Computed values

## splitting of surface-bound BC into surface-bound B and C atoms on (111)-oriented, Si-terminated NiSi₂
r2SCAN+rVV10//rev-vdW-DF2 results
remark: not checked against measurements
reaction energy with each species adsorbed separately: 2.06 eV

## the 180° domain wall on (10-10) in wurtzite Ga0.833In0.167N, the zigzag inversion boundary IDB*, one random arrangement of 216 sites
r2SCAN+rVV10 results
average bond length of Ga in the domain interior: 1.954 angstrom
average bond length of In in the domain interior: 2.120 angstrom
mean bond length of Ga at the wall: 1.948 angstrom
mean bond length of In at the wall: 2.119 angstrom